Computed values

compound & system & method & remark & ¹⁷O C_Q [MHz] \\
\hline
amorphous InGaZnO4 of low density (5.53 g/cm³) & O atom (bonded to 2 In, 1 Ga and 1 Zn; 2.84 Å from the defect) at an O vacancy (charge 0; the missing O was bonded to 2 In and 1 Ga; nearest metals Ga at 1.2 Å, In at 1.8 Å, In at 2.6 Å, Ga at 3.3 Å and Zn at 3.6 Å) & LAK on r2SCAN geometries & such values missed their lab check; a learned potential made the glass & 3.38 \\